DFT results

Compound; Space group; Case; Functional; Remark; Result
amorphous In-Ga-Zn oxide (In:Ga:Zn = 1:1:2); -; O atom (bonded to 2 In and 2 Zn at 2.05 to 2.35 Å), defect-free, quenched sample 6; r2SCAN with semicore states; "such values missed their lab check; a learned potential made the glass"; C_Q (e²qQ/h) of ¹⁷O -3.99 MHz
gas-phase dissociation Mn(MeCp)(CO)⁺ → Mn(CO)⁺ + MeCp; -; -; ωB97M-V//ωB97X-D3(BJ); not checked against measurements; D(0 K) 3.85 eV
a-InGaZnO4 cooled at a rate of 3 × 10¹² K/s; -; "O atom (bonded to 2 In, 1 Ga and 1 Zn; 3.68 Å from the defect) at an O vacancy (charge 0; the missing O was bonded to 1 In, 1 Ga and 2 Zn; nearest metals Ga at 1.6 Å, Zn at 1.9 Å, Zn at 2.5 Å, In at 2.5 Å and Ga at 3.5 Å)"; r²SCAN; "such values missed their lab check; a learned potential made the glass"; "C_Q (e²qQ/h) of ¹⁷O -3.14 MHz; ηQ 0.84"
wurtzite AlN; P63mc; P atom occupying an Al lattice site, charge -1, spin 1/2, about Cs symmetry, nucleus: Al with 4 N at 1.87 to 1.90 Å, 5.81 Å from the atom with the most spin, mean of 2 alike; PBEsol on HSE06 geometries; "this charge is never the stable one; rough, as it's sensitive to the k-mesh; the isotropic part lacks core polarization"; "²⁷Al isotropic hyperfine coupling constant 8.95 MHz; ²⁷Al anisotropic hyperfine constant b (A∥ = a + 2b) 0.27 MHz"
La2Zn5Sn; Cmcm; structure optimized with r2SCAN, axes chosen so that b > c > a; r2SCAN + Boltzmann transport with a constant mean free path; "this method missed its lab check; the mean Hall coefficient's sign depends on the scattering that is assumed; the bands' parts of the mean Hall coefficient nearly cancel, so unequal scattering could change even its sign; so anisotropic that a polycrystal's value can lie far from the mean"; "normal Hall coefficient at 295 K (low field along a, negative for n-type conduction) -3.71 ×10⁻¹⁰ m³/C; ordinary low-field Hall coefficient RH for B ∥ b at 295 K (negative for electrons) 3.19 ×10⁻¹⁰ m³/C; low-field ordinary Hall coefficient RH at 295 K for B ∥ c -0.181 ×10⁻¹⁰ m³/C; ordinary RH at 295 K (low-field limit, directional average, negative if electron-like) -0.235 ×10⁻¹⁰ m³/C"
free-standing Hf0.5Zr0.5O2 slab (parent phase: polar orthorhombic Pca21, orientation: (011), cation layers: 8); -; polarized along c, alternating planes of hafnium and zirconium, ion pairs added at 1 per 37 Å², F⁻ on the positive face and H⁺ on the negative face; one-shot HSE06 on r2SCAN+rVV10 orbitals and geometries; "not checked against measurements; sensitive to the arrangement of H; the k-mesh can miss a band edge"; "electron affinity χ of the positively poled surface, referenced to the bulk conduction band minimum 3.58 eV; χ (bulk CBM, P⁻ surface) 1.10 eV"
cubic ZnTe; -; B atom occupying a Te lattice site; HSE; a further charge may be stable; "highest thermodynamically stable charge state 0.00 e; lowest stable charge state -3 e"
polar Pca2₁ Hf0.5Zr0.5O2 containing Gd on 6.25% of cation sites together with compensating O-site vacancies on 1.56% of O sites; -; zero external stress, random alloy modelled by one Hf15Zr15Gd2O63 SQS; r²SCAN; not checked against measurements; "a-axis lattice constant 5.284 Å; cell length b 5.070 Å; cell length c 5.110 Å"
the aqueous conversion of C8H5O4⁻ (singlet, protonated at carboxyl O) to C8H5O4⁻ (singlet, closed by a hydrogen bond from an acidic OH to another of its oxygens, protonated at carboxyl O); -; ligand, in any protonation state: phthalate; PBE0-D3(BJ)/SMD//B3LYP-D4 with no outer waters; not checked against measurements; standard-state Gibbs free energy change (25 °C) -28.4 kJ mol⁻¹
clean Ir(111); -; "O atom (in O3Ru; bonded to Ru) of reacted RuO4 (split into O3Ru (on Ir) and O (on Ir)), areal coverage of 0.98 per square nanometer"; r2SCAN ΔSCF on r2SCAN+rVV10 geometries; "its lab check passed, but had no case like this; other products may be lower"; Fermi-referenced O 1s XPS binding energy calibrated to a single measured peak 529.29 eV
gallium zinc oxide (amorphous, 1 Ga per 5 Zn); -; "O atom (bonded to 1 Ga and 3 Zn; 3.15 Å from the defect) at interstitial H (charge +1; as a hydroxyl; nearest metals Ga at 2.3 Å, Zn at 2.6 Å, Ga at 2.7 Å, Zn at 2.9 Å and Zn at 3.1 Å)"; HSE06 on r2SCAN geometries; "such values missed their lab check; a learned potential made the glass"; C_Q (e²qQ/h) of ¹⁷O 2.35 MHz
OH/H-terminated Si(100)-(2×1) (one of each per dimer, all OH on the same side of the dimer row); -; band of the Si-O stretch of OH bonded to Hf and Si (one mode per cell) at the reacting site after the step O-H* + HfCl4 → O-HfCl3* + HCl, cell area 1.2 nm²; GGA-PBEsol; the product may have lower forms; band position (harmonic approximation) 699 cm^-1